According to DFT (r2SCAN), an In atom (neighbours O at 2.17, 2.17, 2.20, 2.21, 2.22 and 2.30 Å; nearest metal Ga at 3.09 Å) in In-Ga-O in the amorphous phase (In:Ga at. ratio 1:1) (defect-free, melt-quenched sample 8) (remark: not checked against measurements; a learned potential made the glass) has an initial-state In 1s binding-energy shift (relative to its element's mean in the defect-free film) of -0.17 eV.
At the DFT (r2SCAN) level, an In atom (with a share of the trapped electrons; neighbours O at 2.04, 2.09 and 2.11 Å; nearest metal In at 2.88 Å; 1.65 Å from the defect) at an O vacancy (charge 0; the missing O was bonded to 3 In; nearest metals In at 1.6 Å, In at 1.7 Å, In at 2.0 Å and In at 3.8 Å) in amorphous In-Zn oxide (In:Zn = 5:1) (remark: not checked against measurements; a learned potential made the glass; with the core hole its sign may differ) shows an initial-state In 1s binding-energy shift (relative to its element's mean in the defect-free film) of 0.47 eV and an initial-state In 1s binding-energy shift (relative to the same atom without the defect) of 0.80 eV.
At the DFT (r2SCAN) level, an In atom (bonded to 6 O; 3.94 Å from the defect) at an O vacancy with one H 4.2 Å away (charge -1; as H on metal; the missing O was bonded to 2 In and 2 Ga; the metals nearest to the vacant site are In at 1.6 Å, Zn at 1.8 Å, Ga at 1.9 Å, Ga at 3.1 Å and Ga at 3.6 Å) in In-Ga-Zn oxide (amorphous, 2:3:1 metal atomic ratio) (remark: not checked against measurements; a learned potential made the glass; it may ionize in a larger cell; metals trap two of the electrons, and in HSE06 such forms are almost never as stable as charge +1; without the cell's charged background, about 0.2 eV higher per unit of positive charge; with the core hole its sign may differ) shows an initial-state In 1s binding-energy shift (relative to its element's mean in the defect-free film) of 0.11 eV and an initial-state In 1s binding-energy shift (relative to the same atom without the defect) of -0.03 eV.
According to DFT (r2SCAN), an In atom (bonded to 6 O; 2.72 Å from the defect) at interstitial H (charge +1; as a hydroxyl; nearest metals Zn at 2.3 Å, Zn at 2.4 Å, In at 2.5 Å, Zn at 2.5 Å and Zn at 2.6 Å) in In-Zn-O in the amorphous phase (In:Zn at. ratio 1:2) (remark: not checked against measurements; a learned potential made the glass; without the cell's charged background, about 0.2 eV higher per unit of positive charge; with the core hole its sign may differ) has an initial-state In 1s binding-energy shift (relative to its element's mean in the defect-free film) of -0.29 eV and an initial-state In 1s binding-energy shift (relative to the same atom without the defect) of 0.02 eV.
According to DFT (r2SCAN), an In atom (bonded to 6 O; 2.85 Å from the defect) at an O vacancy (charge +2; the missing O was bonded to 1 In and 2 Ga; nearest metals In at 2.3 Å, Ga at 2.3 Å, Ga at 2.4 Å, In at 2.9 Å and In at 3.4 Å) in In-Ga-Zn oxide (amorphous, 3:2:1 metal atomic ratio) (remark: not checked against measurements; a learned potential made the glass; includes a lasting rearrangement of the glass; without the cell's charged background, about 0.2 eV higher per unit of positive charge; with the core hole its sign may differ) has an initial-state In 1s binding-energy shift (relative to its element's mean in the defect-free film) of 0.10 eV and an initial-state In 1s binding-energy shift (relative to the same atom without the defect) of -0.22 eV.
At the DFT (r2SCAN) level, an In atom (bonded to 6 O; 2.72 Å from the defect) at an O vacancy holding two H (charge +2; as one H on metal and a hydroxyl; the missing O was bonded to 2 In and 1 Ga; nearest metals Ga at 1.9 Å, In at 2.2 Å, In at 2.2 Å, In at 3.4 Å and In at 3.7 Å) in In-Ga-O in the amorphous phase (In:Ga at. ratio 2:1) (remark: not checked against measurements; a learned potential made the glass; without the cell's charged background, about 0.2 eV higher per unit of positive charge; with the core hole its sign may differ) shows an initial-state In 1s binding-energy shift (relative to its element's mean in the defect-free film) of 0.07 eV and an initial-state In 1s binding-energy shift (relative to the same atom without the defect) of 0.23 eV.
According to DFT (r2SCAN), an In atom (neighbours O at 2.07, 2.07, 2.08, 2.09 and 2.18 Å; nearest metal Zn at 3.22 Å; 2.63 Å from the defect) at interstitial H (charge +1; as a hydroxyl; nearest metals Zn at 2.4 Å, In at 2.6 Å, In at 2.7 Å, In at 2.7 Å and Zn at 3.0 Å) in In-Zn-O in the amorphous phase (In:Zn at. ratio 2:1) (remark: not checked against measurements; a learned potential made the glass; includes a lasting rearrangement of the glass; without the cell's charged background, about 0.2 eV higher per unit of positive charge; with the core hole its sign may differ) has an initial-state In 1s binding-energy shift (relative to its element's mean in the defect-free film) of -0.23 eV and an initial-state In 1s binding-energy shift (relative to the same atom without the defect) of 0.27 eV.
At the DFT (r2SCAN) level, an In atom (bonded to 5 O; 2.66 Å from the defect) at interstitial H (charge +1; as a hydroxyl; nearest metals In at 2.5 Å, In at 2.6 Å, In at 2.7 Å, In at 2.8 Å and In at 2.9 Å) in non-crystalline In<sub>2</sub>O<sub>3</sub> (remark: not checked against measurements; a learned potential made the glass; without the cell's charged background, about 0.2 eV higher per unit of positive charge; with the core hole its sign may differ) shows an initial-state In 1s binding-energy shift (relative to its element's mean in the defect-free film) of 0.38 eV and an initial-state In 1s binding-energy shift (relative to the same atom without the defect) of 0.20 eV.
At the DFT (r2SCAN) level, an In atom (bonded to 5 O; 2.95 Å from the defect) at an O vacancy holding two H (charge +2; as one H on metal and a hydroxyl; the missing O was bonded to 3 In and 1 Zn; nearest metals Zn at 1.7 Å, In at 2.0 Å, In at 2.6 Å, In at 3.0 Å and In at 3.6 Å) in In-Zn-O in the amorphous phase (In:Zn at. ratio 1:3) (remark: not checked against measurements; a learned potential made the glass; without the cell's charged background, about 0.2 eV higher per unit of positive charge; with the core hole its sign may differ) shows an initial-state In 1s binding-energy shift (relative to its element's mean in the defect-free film) of 0.66 eV and an initial-state In 1s binding-energy shift (relative to the same atom without the defect) of 0.59 eV.
According to DFT (r2SCAN), an In atom (with a share of the trapped electrons; neighbours O at 2.16, 2.28, 2.37 and 2.57 Å; nearest metal Zn at 2.99 Å; 2.62 Å from the defect) at interstitial H (charge -1; as a hydroxyl; nearest metals In at 2.4 Å, In at 2.6 Å, Zn at 2.6 Å, Zn at 2.8 Å and Ga at 2.9 Å) in amorphous InGaZnO<sub>4</sub> cooled from the melt at 270 K/ps (remark: not checked against measurements; a learned potential made the glass; it may ionize in a larger cell; metals trap two of the electrons, and in HSE06 such forms are almost never as stable as charge +1; includes a lasting rearrangement of the glass; without the cell's charged background, about 0.2 eV higher per unit of positive charge; with the core hole its sign may differ) has an initial-state In 1s binding-energy shift (relative to its element's mean in the defect-free film) of 0.14 eV and an initial-state In 1s binding-energy shift (relative to the same atom without the defect) of 0.13 eV.
At the DFT (r2SCAN) level, an In atom (bonded to 6 O; 2.41 Å from the defect) at interstitial H (charge +1; as a hydroxyl; nearest metals In at 2.4 Å, In at 2.6 Å, In at 2.6 Å, In at 2.8 Å and In at 2.9 Å) in amorphous In-Ga oxide (In:Ga = 3:1) (remark: not checked against measurements; a learned potential made the glass; without the cell's charged background, about 0.2 eV higher per unit of positive charge; with the core hole its sign may differ) shows an initial-state In 1s binding-energy shift (relative to its element's mean in the defect-free film) of 0.64 eV and an initial-state In 1s binding-energy shift (relative to the same atom without the defect) of 0.18 eV.